Computed values

| crystal | case | theory | remark | ¹⁷O quadrupole coupling constant (C_Q) [MHz] | electric field gradient asymmetry parameter |
|---|---|---|---|---|---|
| low-density amorphous InGaZnO4 (5.24 g/cm³) | O atom (bonded to 1 In and 3 Zn at 2.05 to 2.09 Å), undefected host, quenched structure no. 4 | r²SCAN | such values missed their lab check; a learned potential made the glass; the sign means little, as η is near 1 | 2.86 | 0.99 |